## As replacing Si at the CoSi₂(111)/w-AlN(0001̄) coincidence interface (Si-terminated CoSi₂, N-terminated AlN), solute coverage 1 atom per 1.10 nm², 9:13 coincidence cell, 13.9° rotation, AlN strained 0.7% and 0.7%
DFT (PBEsol) results
remark: not checked against measurements; an idealized interface, with no sites tried inside the AlN
segregation energy from a substitutional site in bulk CoSi2 (negative if bound) (most stable site): -0.47 eV